[r2SCAN molecular dynamics] initially bare TiN(100), then modified (N replaced by 3 Cl: 5.6 per nm²), recoil ejection of TiCl3 from the surface, kick along the outward normal to the group TiCl3 as a whole, which has 2 Ti-Cl bonds to the surface and whose Ti lies 1.39 Å below the highest atom, 0.71 nm² cell at 0 K (remark: not checked against measurements): outward translational energy of desorbed TiCl4 (estimated, 0.9268 eV recoil) = 0.10 eV, outward translational energy of desorbed TiCl4 (estimated, 1.519 eV recoil) = 0.39 eV, outward translational energy of desorbed TiCl4 (estimated, 2.531 eV recoil) = 1.04 eV, outward translational energy of desorbed TiCl4 (estimated, 4.219 eV recoil) = 2.06 eV